Calculated properties

When a cobalt-on-silicon substitution in sinoite (Si₂N₂O) (net spin 6 μB at charge +1 and 5 μB at charge 0) is calculated with HISS (remark: such values missed their lab check), the energy released on relaxing charge state +1 from the equilibrium geometry of charge state 0 to its own is 1.02 eV, the HR factor, q = +1, starting at the q = 0 geometry is 20, the accepting-mode phonon energy ħΩ for charge state +1, along the +1/0 configuration coordinate is 43 meV, the energy released on relaxing charge state 0 from the equilibrium geometry of charge state +1 to its own is 0.95 eV, the HR factor, q = 0, starting at the q = +1 geometry is 17 and the accepting-mode phonon energy ħΩ for charge state 0, along the +1/0 configuration coordinate is 46 meV.
When silicon on the carbon site complexed with a magnesium-on-silicon substitution in 4H-SiC in No. 186 (on the quasi-cubic site of C and the quasi-cubic site of Si, net spin 2 μB at charge +2 and 1 μB at charge +1, in a metastable form at charge +1) is calculated with HSE (remark: one charge is never the lowest (negative U); it has rearranged away from the named sites; such values missed their lab check), the energy released on relaxing charge state +2 from the equilibrium geometry of charge state +1 to its own is 0.37 eV, the HR factor, q = +2, starting at the q = +1 geometry is 6.8, the accepting-mode phonon energy ħΩ for charge state +2, along the +2/+1 configuration coordinate is 46 meV, the energy released on relaxing charge state +1 from the equilibrium geometry of charge state +2 to its own is 0.34 eV, the HR factor, q = +1, starting at the q = +2 geometry is 6.3 and the accepting-mode phonon energy ħΩ for charge state +1, along the +2/+1 configuration coordinate is 46 meV.
We ran HISS on interstitial hydrogen complexed with a gallium-on-aluminum substitution in alpha-Al₂O₃ in No. 167 (net spin 1 μB at charge -2 and 0 μB at charge -3, in a metastable form at charge -2) (remark: it has rearranged away from the named sites; the pair isn't bound at some charges; such values missed their lab check) and found that its energy released on relaxing charge state -2 from the equilibrium geometry of charge state -3 to its own is 1.97 eV, its HR factor, q = -2, starting at the q = -3 geometry is 33, its accepting-mode phonon energy ħΩ for charge state -2, along the -2/-3 configuration coordinate is 54 meV, its energy released on relaxing charge state -3 from the equilibrium geometry of charge state -2 to its own is 1.98 eV, its HR factor, q = -3, starting at the q = -2 geometry is 30 and its accepting-mode phonon energy ħΩ for charge state -3, along the -2/-3 configuration coordinate is 61 meV.
We ran HISS on interstitial silicon complexed with a substitutional germanium dopant in Si-I (net spin 1 μB at charge +1 and 0 μB at charge 0, in a metastable form at charge 0) (remark: one charge is never the lowest (negative U); it has rearranged away from the named sites; such values missed their lab check) and found that its energy released on relaxing charge state +1 from the equilibrium geometry of charge state 0 to its own is 0.40 eV and its energy released on relaxing charge state 0 from the equilibrium geometry of charge state +1 to its own is 0.24 eV.
We ran r²SCAN on a carbon-on-silicon substitution complexed with a boron-on-silicon substitution in beta-Si₃N₄ in No. 176 (net spin 0 μB at charge -1 and 1 μB at charge -2) (remark: the pair isn't bound at some charges; such values missed their lab check) and found that its energy released on relaxing charge state -1 from the equilibrium geometry of charge state -2 to its own is 1.08 eV, its HR factor, q = -1, starting at the q = -2 geometry is 17, its accepting-mode phonon energy ħΩ for charge state -1, along the -1/-2 configuration coordinate is 58 meV, its accepting-mode phonon energy ħΩ for charge state -2, along the -1/-2 configuration coordinate is 43 meV and its spectral width of the emission at T = 0 K (h⁺ capture, initial q = -2) is 0.45 eV.
We ran HISS on an indium monovacancy complexed with a molybdenum-on-indium substitution in bixbyite In₂O₃ (on the In site with 6 O neighbours at a mean 2.19 Å and the In site with 6 O neighbours at a mean 2.19 Å, net spin 1 μB at charge +3 and 0 μB at charge +2) (remark: one charge is never the lowest (negative U); a lower electronic state was found; such values missed their lab check) and found that its energy released on relaxing charge state +3 from the equilibrium geometry of charge state +2 to its own is 1.60 eV, its HR factor, q = +3, starting at the q = +2 geometry is 46, its accepting-mode phonon energy ħΩ for charge state +3, along the +3/+2 configuration coordinate is 33 meV, its energy released on relaxing charge state +2 from the equilibrium geometry of charge state +3 to its own is 1.59 eV, its HR factor, q = +2, starting at the q = +3 geometry is 47 and its accepting-mode phonon energy ħΩ for charge state +2, along the +3/+2 configuration coordinate is 31 meV.
We ran DD-r²SCAN on an indium monovacancy complexed with a magnesium-on-zinc substitution in InGaZnO₄ in No. 10 (with its cations ordered, on the In site with 6 O neighbours at a mean 2.19 Å, net spin 2 μB at charge -1 and 1 μB at charge -2) (remark: the same atoms are lower as another defect; such values missed their lab check) and found that its energy released on relaxing charge state -1 from the equilibrium geometry of charge state -2 to its own is 1.18 eV, its HR factor, q = -1, starting at the q = -2 geometry is 37, its accepting-mode phonon energy ħΩ for charge state -1, along the -1/-2 configuration coordinate is 28 meV, its energy released on relaxing charge state -2 from the equilibrium geometry of charge state -1 to its own is 1.30 eV, its HR factor, q = -2, starting at the q = -1 geometry is 35 and its accepting-mode phonon energy ħΩ for charge state -2, along the -1/-2 configuration coordinate is 33 meV.
We ran r²SCAN on a rhenium-on-aluminum substitution in wurtzite AlN (net spin 0 μB at charge 0 and 1 μB at charge -1, in a metastable form at charge -1) (remark: such values missed their lab check) and found that its energy released on relaxing charge state 0 from the equilibrium geometry of charge state -1 to its own is 0.75 eV, its HR factor, q = 0, starting at the q = -1 geometry is 13, its accepting-mode phonon energy ħΩ for charge state 0, along the 0/-1 configuration coordinate is 47 meV, its energy released on relaxing charge state -1 from the equilibrium geometry of charge state 0 to its own is 0.67 eV, its HR factor, q = -1, starting at the q = 0 geometry is 13 and its accepting-mode phonon energy ħΩ for charge state -1, along the 0/-1 configuration coordinate is 42 meV.